Task: estimate the r2SCAN result for cubic Sc9Ru4Rh3 (space group #221).
Answer: net magnetic moment μ 0.00 Bohr magnetons per atom

Task: estimate the r2SCAN result for tetragonal Zr3Pt4Sb4 (space group #121).
Answer: density ρ 10.03 g/cc and energy of cohesion 5.56 eV/atom

Q: What does PBE give for tetragonal W8AlGe (space group #99)?
A: The net magnetic moment μ is 0.00 Bohr magnetons per atom.

Task: estimate the PBEsol result for monoclinic SrN (space group #12).
Answer: density ρ 4.08 g/cc and electronic DOS g(E_F) 0.42 per eV per atom

Q: What does r²SCAN+rVV10 give for BaLu2S4 (space group Amm2)?
A: The formation energy per atom is -2.35 eV/atom.

Q: What does HSE06 give for Cs2IrF6 (space group P-3m1)?
A: The computed lowest direct bandgap is 2.23 eV.

Q: What does r2SCAN give for rhombohedral AcPaO4 (space group #166)?
A: The density ρ is 9.69 g/cc and the energy of cohesion is 7.49 eV/atom.

Q: What does r²SCANh give for orthorhombic RbMg8Se8Br (space group #44)?
A: The net magnetic moment μ is 0.00 Bohr magnetons per atom.

Q: What does HSE06 give for cubic Ba2LaTaO6 (space group #225)?
A: The net magnetic moment μ is 0.00 Bohr magnetons per atom.

Q: What does PBE give for tetragonal B2SO6 (space group #122)?
A: The net magnetic moment μ is 0.00 Bohr magnetons per atom.

Q: What does r²SCAN+U give for monoclinic Mn2(CO3)(SeO3) (space group #11)?
A: The net magnetic moment μ is 0.00 Bohr magnetons per atom.

Task: estimate the r²SCAN linear response, Monte Carlo result for tetragonal CsRuF3 (space group #123).
Answer: antiferromagnetic ordering temperature T_N from linear-response exchange parameters 488 K

Q: What does r²SCAN+U give for monoclinic Fe3V2WO12 (space group #9)?
A: The density ρ is 5.64 g/cc and the energy above the lowest-energy combination of other phases is 44 meV atom⁻¹.

Q: What does derived from G₀W₀@HSE06 give for CH3NH3GeCl3 perovskite (space group #160)?
A: The G0W0 correction to the HSE06 band gap is 1.55 eV.

Task: estimate the r2SCAN result for rhombohedral EuY2Pt2 (space group #148).
Answer: V/N 24.9 A^3/atom

Q: What does HSE06 give for SrLuCuTe3 (space group Cmcm)?
A: The computed band gap is 1.32 eV.